Simulation summary

At the RPBE ΔSCF on r²SCAN+rVV10 geometries level, a C atom (bonded to 2 H and C, and to Ru of the surface; one of 2 alike) of intact adsorbed C2H4 on (2×2)-O/Ru(0001) (0.25 ML, hcp hollow) (θ = 0.99 nm⁻²) shows a C 1s core-level binding energy (CLBE, Fermi-level reference, aligned to one measured peak) of 283.54 eV.
According to PBE0-D3(BJ), gaseous TaF2 (remark: a ground state's spin is unsure) has a broken-symmetry (BS) doublet energy referenced to the quartet of 24.3 kJ/mol.
At the PBE0-D3(BJ) on r²SCAN+rVV10 geometries level, one H2O molecule in ZrO₂ in non-crystalline form (deepest energy well in a single cell, centered 2.34 Å from the closest atom of the undisturbed matrix, with a closest contact of 1.57 Å between H and O) (remark: not checked against measurements; a learned potential made the glass; for the intact gas, which may also react with the glass) shows a solution energy (relative to the free gas, negative if bound) of -0.89 eV.
At the r²SCAN+rVV10 level, P(NMe2)3 adsorbed on hydroxylated α-Al2O3(0001), with 15.3 bridging OH per nm² (not dissociated, surface concentration 0.73E14 cm-2) shows a Bader charge on the adsorbate (net, positive for electron loss) of 0.06 e and a vacuum level shift ΔE_vac due to adsorption of 0.10 eV.
At the r²SCAN+rVV10 level, AlEt3 adsorbed on hydroxylated monoclinic HfO2(-111), with 2.3 terminal OH and 2.3 bridging OH per nm² (coverage 0.76 per nm², intact) (remark: a bond of the surface opens) shows a shortest adsorbate–surface C–Hf distance of 2.60 Å, a shortest adsorbate–surface Al–O distance of 1.83 Å and a largest change in Al-C bond length on adsorption of 0.126 Å.
At the DFT-r2SCAN level, Ni at the Σ9 (114)[1-10] symmetric tilt grain boundary in bcc W (most stable interstitial site, one solute atom per 0.85 nm²) (remark: this method missed its lab check) shows a ΔE_seg (bulk W substitutional reference, negative = exothermic segregation) of -1.64 eV.
At the LAK level, NiPdTe [Pnma] (r²SCAN geometry, b < c < a setting) shows a ballistic conductance per unit area across the (001) plane of 0.402 ×10¹⁵ S/m², a ballistic conductance per unit area across the (100) plane of 0.393 ×10¹⁵ S/m², a ballistic conductance per unit area across the (010) plane of 0.576 ×10¹⁵ S/m², a ballistic conductance per unit area across the (110) plane of 0.536 ×10¹⁵ S/m², a ballistic conductance per unit area across the (101) plane of 0.397 ×10¹⁵ S/m² and a ballistic conductance per unit area across the (011) plane of 0.520 ×10¹⁵ S/m².
At the r²SCAN+rVV10 level, the reaction AsH* → As* + H* (decomposition of an adsorbed fragment; the group's H moves to a surface Si atom that is two bonds from its site) bridging the two atoms of one dimer (Si and Si) on Si(001) 2×1 surface without co-adsorbates (periodic surface cell, 2.36 nm²) (remark: its electronic state is in doubt; the path was followed in a higher electronic state) shows a length of the newly formed H-Si bond in the product of 1.49 Å.
According to DFT-PBEsol, Sc impurity at the Σ9 (221)[11̄0] symmetric tilt grain boundary in face-centered cubic Cu (one segregated atom for every 0.77 nm² of boundary) (remark: only its sign in r2SCAN was checked against measurements) has a change in Griffith work of interfacial separation per solute atom (Rice-Wang, negative if embrittling), solute at the energetically preferred site on either fracture surface of -0.03 eV.
According to DFT-HSE06, Bi on Si's site in beta-Si3N4 [P63/m] (in its lowest form at each charge) (remark: not checked against measurements) has a ΔV_rel (q = +1, EF = EV) of 13.3 Å³, a relaxation volume in charge state +1 with the Fermi level at the conduction band minimum of 15.5 Å³, a ∂E^f/∂ε_biax, (001) plane, tensile ε > 0, q = +1, EF = VBM of -326 meV/%, a strain derivative of the defect formation energy for uniaxial stress along [100] (tensile strain positive), charge state +1, EF at the VBM, minimum over defect orientations of -110 meV/% and a max. dE_f/dε over orientations (uniaxial stress ∥ [100], tensile ε > 0, q = +1, EF = E_VBM) of -82 meV/%.
At the ωB97M-V//ωB97X-D3(BJ) level, the reaction TaO(OH)₃(g) + e⁻ → TaO(OH)₂⁺(g) + OH(g) + 2e⁻ (remark: not checked against measurements) shows a minimum energy thermochemically required for the reaction at 0 K of 13.28 eV.
According to rev-vdW-DF2, CH₂C(CH₂)NCCHN adsorbed at the Ni-terminated (100) face of δ-Ni₂Si, with axes b < a < c has a shortest C-Ni distance (adsorbate C, surface Ni) of 1.95 Å, a shortest N-Si distance (adsorbate N, surface Si) of 1.80 Å, a shortest N-Ni distance (adsorbate N, surface Ni) of 1.92 Å, a largest C-C bond length inside the adsorbate of 1.49 Å and a longest C–N bond in the adsorbed species of 1.36 Å.